Relaxed structures from a DFT study of C on O's site next to N on O's site in ZrO2 (P21/c); at a 3-fold site of O

They can include metastable forms, forms that only their symmetry keeps from distorting, and reference structures, such as a clean host or a free molecule. Many lattices were held, and may come from another functional. Learned potentials proposed many of the starting structures, and made any amorphous part.

A supercell with the defect (1 C, 1 N, 46 O and 24 Zr atoms, charge +3), relaxed in r2SCAN:
72
Lattice="-6.0151 5.2249 5.2704 -6.0151 -5.2249 5.2704 3.43 0 10.5114" pbc="T T T"
O -3.467 0.887 3.448
Zr -1.789 -0.227 3.733
Zr -4.705 -2.831 4.173
Zr -4.668 2.374 4.186
O -2.978 -1.754 4.465
O -1.131 1.271 5.17
O -5.78 -1.293 5.406
O -0.676 -1.282 5.365
O -5.766 3.946 5.355
O -3.944 1.754 6.111
O -3.935 -3.55 6.18
Zr -2.247 -2.358 6.368
Zr -2.203 2.799 6.381
Zr -5.131 0.212 6.797
Zr 0.034 0.219 6.797
O -3.403 -0.851 7.092
O -6.486 -3.922 7.841
O -6.741 1.302 7.781
O -1.551 1.343 7.811
O -6.248 -1.344 8.027
O -1.068 -1.324 7.995
O -6.235 3.82 7.966
O 0.779 0.804 8.717
O -9.546 0.874 8.705
O -4.363 0.938 8.729
Zr 2.541 -0.218 8.95
Zr -7.843 -0.236 8.988
Zr -2.637 -0.212 9.001
N -4.494 -4.871 9.428
Zr -5.709 2.317 9.384
Zr -5.612 -2.721 9.52
O -3.777 -1.875 9.621
C -4.486 4.427 9.67
O -8.994 -1.713 9.796
O -7.138 1.247 10.408
O -1.989 1.28 10.431
O -6.633 -1.26 10.624
O -1.484 -1.259 10.618
O -4.749 1.839 11.234
O 0.374 1.717 11.333
O -4.878 -3.335 11.479
Zr -3.05 -2.418 11.625
Zr -2.998 2.766 11.726
Zr -11.166 0.121 11.978
Zr -0.816 0.189 12.049
Zr -5.844 0.251 11.984
O -4.133 -0.769 12.246
O 0.917 -0.872 12.325
O -4.226 4.346 12.29
O -9.382 -0.88 12.54
O -2.41 -3.896 13.017
O -7.486 1.367 13.009
O -2.382 1.34 13.072
O -6.918 -1.362 13.217
O -1.913 -1.363 13.282
O -1.892 3.863 13.252
O -5.232 0.86 13.939
Zr -8.24 -0.137 14.132
Zr -3.49 -0.231 14.272
Zr -6.361 -2.896 14.697
Zr -6.362 2.466 14.684
O -4.629 3.46 14.946
O -4.666 -1.757 14.971
O -7.934 1.278 15.649
O -2.832 -3.983 15.667
O -2.821 1.248 15.673
O -7.655 -1.307 15.804
O -5.655 1.736 16.595
Zr -3.905 -2.416 16.898
Zr -3.941 2.799 16.871
Zr -6.841 0.219 17.315
O -5.154 -0.923 17.599

A supercell with the defect (1 C, 1 N, 46 O and 24 Zr atoms, charge +3), relaxed in HSE06:
72
Lattice="-6.0151 5.2249 5.2704 -6.0151 -5.2249 5.2704 3.43 0 10.5114" pbc="T T T"
O -3.45 0.908 3.427
Zr -1.791 -0.232 3.731
Zr -4.7 -2.831 4.176
Zr -4.662 2.373 4.189
O -2.989 -1.736 4.485
O -1.124 1.275 5.166
O -5.791 -1.293 5.413
O -0.685 -1.282 5.368
O -5.775 3.945 5.36
O -3.93 1.737 6.091
O -3.925 -3.562 6.16
Zr -2.249 -2.354 6.366
Zr -2.206 2.802 6.38
Zr -5.124 0.213 6.8
Zr 0.034 0.224 6.799
O -3.412 -0.868 7.112
O -6.465 -3.921 7.834
O -6.729 1.299 7.775
O -1.54 1.345 7.807
O -6.263 -1.344 8.032
O -1.077 -1.322 8.002
O -6.246 3.82 7.969
O 0.793 0.828 8.694
O -9.535 0.893 8.685
O -4.355 0.951 8.708
Zr 2.535 -0.218 8.943
Zr -7.848 -0.238 8.985
Zr -2.638 -0.211 9.001
N -4.487 -4.874 9.417
Zr -5.709 2.31 9.382
Zr -5.616 -2.718 9.528
O -3.793 -1.848 9.646
C -4.5 4.428 9.649
O -9.008 -1.691 9.817
O -7.125 1.244 10.402
O -1.973 1.281 10.43
O -6.641 -1.266 10.629
O -1.494 -1.261 10.626
O -4.735 1.824 11.213
O 0.392 1.695 11.311
O -4.868 -3.351 11.458
Zr -3.054 -2.413 11.624
Zr -2.999 2.764 11.731
Zr -11.164 0.122 11.968
Zr -5.839 0.254 11.988
Zr -0.808 0.191 12.052
O 0.904 -0.895 12.349
O -4.15 -0.79 12.273
O -4.237 4.329 12.303
O -9.383 -0.886 12.549
O -2.399 -3.897 13.008
O -7.48 1.364 13.005
O -2.369 1.338 13.066
O -6.923 -1.356 13.222
O -1.924 -1.361 13.291
O -1.905 3.864 13.256
O -5.214 0.889 13.915
Zr -8.237 -0.135 14.127
Zr -3.492 -0.229 14.272
Zr -6.356 -2.897 14.7
Zr -6.358 2.467 14.688
O -4.681 -1.732 14.995
O -4.645 3.488 14.97
O -7.919 1.28 15.639
O -2.819 -3.983 15.657
O -2.808 1.252 15.667
O -7.678 -1.308 15.803
O -5.64 1.716 16.573
Zr -3.908 -2.409 16.897
Zr -3.943 2.801 16.869
Zr -6.837 0.225 17.317
O -5.17 -0.942 17.622

A supercell with the defect (1 C, 1 N, 46 O and 24 Zr atoms, charge +3), relaxed in PBEsol:
72
Lattice="-6.0151 5.2249 5.2704 -6.0151 -5.2249 5.2704 3.43 0 10.5114" pbc="T T T"
O -3.459 0.894 3.44
Zr -1.787 -0.232 3.731
Zr -4.706 -2.84 4.173
Zr -4.667 2.367 4.188
O -2.982 -1.747 4.472
O -1.128 1.27 5.171
O -5.783 -1.293 5.407
O -0.673 -1.282 5.361
O -5.771 3.946 5.354
O -3.937 1.749 6.106
O -3.929 -3.555 6.165
Zr -2.247 -2.352 6.365
Zr -2.2 2.808 6.384
Zr -5.134 0.219 6.799
Zr 0.034 0.225 6.795
O -3.411 -0.86 7.1
O -6.482 -3.918 7.839
O -6.739 1.304 7.779
O -1.546 1.342 7.809
O -6.251 -1.343 8.029
O -1.071 -1.327 7.993
O -6.236 3.824 7.964
O 0.789 0.813 8.705
O -9.537 0.881 8.697
O -4.357 0.942 8.719
Zr 2.543 -0.227 8.946
Zr -7.838 -0.242 8.991
Zr -2.635 -0.218 8.998
N -4.498 -4.864 9.426
Zr -5.705 2.314 9.381
Zr -5.613 -2.726 9.527
O -3.784 -1.861 9.635
C -4.502 4.421 9.664
O -8.999 -1.708 9.805
O -7.132 1.246 10.409
O -1.981 1.279 10.431
O -6.635 -1.262 10.629
O -1.486 -1.259 10.619
O -4.737 1.83 11.225
O 0.385 1.707 11.324
O -4.87 -3.341 11.471
Zr -3.046 -2.41 11.626
Zr -2.992 2.77 11.725
Zr -11.174 0.129 11.975
Zr -0.815 0.196 12.049
Zr -5.844 0.262 11.988
O 0.911 -0.881 12.334
O -4.145 -0.782 12.265
O -4.229 4.339 12.291
O -9.389 -0.879 12.542
O -2.405 -3.897 13.017
O -7.486 1.364 13.011
O -2.377 1.339 13.07
O -6.924 -1.365 13.22
O -1.915 -1.364 13.283
O -1.894 3.861 13.254
O -5.222 0.87 13.931
Zr -8.248 -0.141 14.133
Zr -3.487 -0.239 14.272
Zr -6.362 -2.903 14.697
Zr -6.366 2.456 14.686
O -4.675 -1.747 14.983
O -4.64 3.469 14.954
O -2.831 -3.985 15.663
O -2.816 1.249 15.671
O -7.933 1.278 15.65
O -7.658 -1.306 15.807
O -5.649 1.728 16.586
Zr -3.904 -2.406 16.899
Zr -3.94 2.806 16.869
Zr -6.841 0.225 17.316
O -5.161 -0.931 17.611

A supercell with the defect (1 C, 1 N, 46 O and 24 Zr atoms, charge +3), relaxed in RPBE:
72
Lattice="-6.0151 5.2249 5.2704 -6.0151 -5.2249 5.2704 3.43 0 10.5114" pbc="T T T"
O -3.484 0.863 3.472
Zr -1.787 -0.228 3.731
Zr -4.708 -2.835 4.172
Zr -4.673 2.37 4.185
O -2.963 -1.777 4.44
O -1.139 1.266 5.172
O -5.756 3.951 5.349
O -5.767 -1.29 5.402
O -0.667 -1.28 5.363
O -3.959 1.775 6.133
O -3.945 -3.536 6.2
Zr -2.249 -2.357 6.367
Zr -2.201 2.8 6.38
Zr -5.135 0.216 6.799
Zr 0.032 0.22 6.798
O -3.393 -0.831 7.07
O -6.493 -3.919 7.847
O -6.752 1.306 7.785
O -1.562 1.344 7.813
O -6.235 -1.346 8.023
O -1.059 -1.329 7.99
O -6.222 3.82 7.964
O -9.562 0.849 8.729
O 0.762 0.776 8.747
O -4.368 0.928 8.753
Zr -7.839 -0.237 8.987
Zr -2.635 -0.216 9.002
Zr 2.543 -0.221 8.952
N -4.494 -4.869 9.441
Zr -5.709 2.319 9.389
Zr -5.607 -2.725 9.519
O -3.762 -1.902 9.595
C -4.478 4.416 9.679
O -8.98 -1.736 9.773
O -7.148 1.245 10.412
O -2.004 1.281 10.431
O -6.624 -1.256 10.62
O -1.474 -1.256 10.612
O -4.762 1.857 11.259
O 0.354 1.748 11.36
O -4.888 -3.317 11.503
Zr -3.046 -2.42 11.625
Zr -2.998 2.775 11.722
Zr -11.169 0.125 11.982
Zr -0.822 0.195 12.047
Zr -5.844 0.251 11.985
O -4.118 -0.75 12.222
O 0.938 -0.839 12.294
O -4.215 4.368 12.275
O -9.384 -0.876 12.534
O -2.422 -3.894 13.023
O -7.496 1.37 13.01
O -2.396 1.345 13.076
O -6.914 -1.37 13.211
O -1.879 3.862 13.246
O -1.901 -1.366 13.275
O -5.254 0.826 13.967
Zr -8.243 -0.141 14.131
Zr -3.489 -0.236 14.272
Zr -6.363 -2.897 14.696
Zr -6.365 2.461 14.684
O -4.647 -1.786 14.945
O -4.609 3.425 14.916
O -2.846 -3.984 15.673
O -2.834 1.244 15.678
O -7.946 1.274 15.655
O -7.643 -1.307 15.801
O -5.675 1.767 16.623
Zr -3.9 -2.415 16.899
Zr -3.94 2.803 16.871
Zr -6.843 0.219 17.313
O -5.136 -0.897 17.571
